DFT results

[DFT-PBEsol] Pb3MgS4 in C2/m, neutral missing Pb atom (site 3 of 3), vs. pure elements, 48 atoms/cell: formation energy E_f = 2.04 eV
[hybrid DFT (HSE06)] LaBa3O4 in C2/m, neutral N interstitial, vs. pure elements, 32 atoms/cell (remark: doubtful: it includes the strain energy of another functional's geometry): formation energy E_f = -0.33 eV
[DFT-PBEsol] SnIn2ZnO6 in R3, neutral Sn self-interstitial, vs. pure elements, 40 atoms/cell: formation energy E_f = 5.35 eV
[r2SCAN+D3(BJ)-ATM] Al4CuRu3 in P4/mmm, neutral missing Ru atom (site 1 of 3), vs. pure elements, 32 atoms/cell: formation energy E_f = 1.58 eV
[DFT-PBEsol] AlB2P3 in P3m1, neutral missing Al atom (site 2 of 2), vs. pure elements, 36 atoms/cell: formation energy E_f = 0.76 eV
[DFT-PBEsol] Al2Ga3In2Sb7 in Imm2, neutral missing Ga atom (site 3 of 3), vs. pure elements, 28 atoms/cell: formation energy E_f = 2.22 eV
[SOGGA11] AlPd6Ta in P4/mmm, neutral Ta antisite on the Al site, vs. pure elements, 32 atoms/cell: formation energy E_f = 1.57 eV
[hybrid DFT (HSE06)] Si3Ge2Sn in I-4m2, neutral missing Sn atom, vs. pure elements, 30 atoms/cell (remark: doubtful: it includes the strain energy of another functional's geometry): formation energy E_f = 1.66 eV
[DFT (LDA)] MnIr3Al2 in P4/mmm, neutral Mn vacancy, 24-atom cell, from the pure elements (remark: doubtful: it includes the strain energy of another functional's geometry): formation energy E_f = 2.24 eV
[DFT (r2SCAN)] Zn5Mg2STe6 in R3m, neutral missing Te atom (site 2 of 6), vs. pure elements, 42 atoms/cell: formation energy E_f = 3.00 eV
[MACE-MPA-0 (machine-learned potential)] TaCa3O6 in R-3, neutral O self-interstitial, vs. pure elements, 40 atoms/cell: formation energy E_f = -1.30 eV
[DFT (LDA)] GaIn2As3 in P2_1, neutral Ga antisite on the In site (site 1 of 2), vs. pure elements, 24 atoms/cell (remark: doubtful: it includes the strain energy of another functional's geometry): formation energy E_f = 0.01 eV